With DFT-PBEsol, we obtain for a neutral C monovacancy (VC) in CrNbCN in P4/mmm (32 atoms per supercell) a density of states within about 0.4 eV of the Fermi energy of 0.464 states/eV per atom, a total spin magnetic moment of the cell of 0.000 Bohr magnetons and a maximum spin magnetic moment on a single atom of 2.133 Bohr magnetons. Calculations on a (001)-oriented ordered K0.5Li0.5CuCl2 surface in I222 (film 12.0 angstroms in thickness) with DFT-HSE06 yield an ionization potential of 6.33 eV. With DFT-PBEsol, we obtain for a (11-20)-oriented RuRh3Co2 surface in P3m1 (film 6.6 angstroms in thickness) a total magnetic moment per atom of 0.65 Bohr magnetons per atom. Calculations on a neutral Si monovacancy (VSi) in Ge5Si in C2 (48-atom host supercell, Si-rich regime) with AM05 (remark: doubtful: it includes the strain energy of another functional's geometry) yield a formation energy E_f of 1.80 eV. With DFT-r2SCAN, we obtain for CaMg3Ge8O20 in Pm (remark: doubtful) a direction-averaged hole mass mh (harmonic mean) of 2.631 m_e. Calculations on P on the B site (PB) in hexagonal TiB2 (1 out of 16) with SCAN yield a density of states within about 0.4 eV of the Fermi energy of 0.227 states/eV per atom. With DFT-r2SCAN, we obtain for Fe10Si in C2/m a computed VBM–CBM gap of 0.00 eV. Calculations on a (010)-oriented InGaNAs surface in Cm (film 7.4 angstroms in thickness) with DFT-HSE06 yield an ionization potential of 4.84 eV.